DFT results

Sb2Te3, recoiling Te atom, tetradymite structure, bonded to 3 Sb, 140-atom cell at 0 K, at r2SCAN+rVV10's lattice, kicked along [0.09 0.91 -1 0.08], 16° from pointing at a bonded neighbour, on a line that passes 0.8 Å from the Sb atom 2.9 Å ahead by r²SCAN molecular dynamics (remark: not checked against measurements) -> threshold displacement energy (for any lasting damage) 16.4 eV
cubic aluminum antimonide (AlSb) (space group F-43m), recoiling Al atom, T = 0 K, N = 144 atoms, CN = 4 (Sb), PKA direction [0.34 0.92 -1], 49° off the PKA→Sb bond vector, impact parameter b = 1.1 Å to Al 4.2 Å ahead by r²SCAN molecular dynamics (remark: not checked against measurements) -> threshold displacement energy (for any lasting damage) 7.24 eV, threshold displacement energy (for a Frenkel pair, not necessarily of the struck atom) 7.24 eV
cubic boron nitride (BN) (space group F-43m), recoiling B atom, coordination 4 N, 184-atom box, 0 K, recoil angle ≈3° to [-1-1-1] and 68° to a PKA-to-neighbor bond vector, impact parameter b = 0.2 Å for N 4.7 Å ahead by r²SCAN molecular dynamics (remark: not checked against measurements) -> threshold displacement energy (for any lasting damage) 59.0 eV, threshold displacement energy (for a Frenkel pair, not necessarily of the struck atom) 59.0 eV
cubic indium phosphide (InP) (space group F-43m), recoiling P atom, T = 0 K, N = 144 atoms, CN = 4 (In), PKA direction [0.75 0.4 1], 54° off the PKA→In bond vector, impact parameter b = 1.4 Å to P 3.9 Å ahead by r²SCAN molecular dynamics (remark: not checked against measurements; may be off, as a trajectory didn't conserve energy well) -> threshold displacement energy (for any lasting damage) 10.4 eV
ordered In<sub>0.5</sub>Ga<sub>0.5</sub>As, recoiling In atom, CuAu-type ordered zincblende, As_4 first-neighbour shell, 144 atoms, T = 0 K, direction about 3° from [100] and 56° to the closest bond, passing 1.9 Å from the As atom 4.5 Å ahead by r²SCAN molecular dynamics (remark: not checked against measurements) -> threshold displacement energy (for any lasting damage) 18.0 eV, threshold displacement energy (for a Frenkel pair, not necessarily of the struck atom) 18.0 eV